| Formula | Symmetry | Case | Theory | Remark | Result | expt. |
|---|---|---|---|---|---|---|
| 4H-SiC | - | +1.5% biaxial strain in the (0001) plane, other dimensions held | WC | - | theoretical min. direct gap 3.268 eV | unstrained SiC (3C, F-43m): smallest direct gap = 6.0 eV (298 K) |
| YInGa2O6 | Cm | - | PBE | - | lattice constant a 12.39 Å; cell parameter along the b axis 3.379 Å; c 6.148 Å; density 5.705 g/cc; mean distance to the closest neighbouring atom 1.969 Å; lattice parameter β (conventional cell) 96.95 degrees | - |
| CuCd4As3 | P-6m2 | - | PBEsol | - | V/N 21.3 A^3/atom | - |
| BaPbSn2O6 | Amm2 | - | MACE-MPA-0 (machine-learned potential) | without LO-TO splitting | top zone-centre optical mode 631 cm⁻¹ | - |
| Ge3Si5 | Pm | - | LAK | doubtful: it includes the strain energy of another functional's geometry | enthalpy of formation 0.03 eV/atom | - |
| W2HfCN2 | I4/mmm | - | PBE | - | density 14.79 g/cc; mean distance to the closest neighbouring atom 2.140 Å; lattice constant a 3.158 Å; c 13.21 Å; average distance from the W site to its 6 nearest neighbors 2.214 Å | - |
| Sc2F3Cl3 | P-6m2 | on the lattice of Lu2F3Cl3 | PBEsol | doubtful | theoretical E_gap 2.00 eV | - |
| In4TeSeS2 | - | 2D slab | PBEsol | - | electron effective mass 0.20 m0 | - |
| Ga3ScO6 | R32 | - | r2SCAN | - | ΔE vs. R3 order 9.541 meV atom⁻¹ | - |
| Fe2PtNi5 | P4/mmm | - | EAM (force field) | - | elastic stiffness c44 107.7 GPa | - |
| orthorhombic PtGe | - | - | PBE | - | mean density of states in a window of roughly ±0.2 eV centred on EF 0.244 states/eV per atom | - |
| SnC3 | Imm2 | - | vdW-DF | - | V/N 11.5 A^3/atom | - |